First-principles data

compound, space group, system, method, remark, "dislocation binding energy for a Fermi level 0.74 eV above the valence band maximum, positive if attractive [eV]", "dislocation binding energy for a Fermi level 2.27 eV above the valence band maximum, positive if attractive [eV]"
SiC, P63mc, "Sn on Si's site at the C core of the Frank partial of vacancy type, 4H polytype, Burgers vector 1/4[0001], line along ⟨11-20⟩, fault plane (0001), lowest core structure found, one defect per 12.3 Å of line", HSE06 on r2SCAN geometries, the same calculation in r2SCAN missed its lab check in Si, 1.97, 1.41